First-principles data

[r²SCAN on HSE06 geometries] α-Al2O3 (R-3c), Fe on Al's site, charge +2, spin 3/2, about C3 symmetry, nucleus: Al with 6 O at 1.82 to 2.03 Å, 2.84 Å from the atom with the most spin, mean of 3 alike: quadrupole coupling eQVzz/h of ²⁷Al = -2.75 MHz, net spin on the atom (in its Voronoi cell) = 0.003 electrons